Computed values

r²SCAN+rVV10 run on Cu2P2O7 (C2/c) finished: theoretical density = 3.97 g cm⁻³, energy above the lowest-energy combination of other phases = 26 meV per atom, E_coh = 5.03 eV per atom, D(E_F) = 0.00 per eV per atom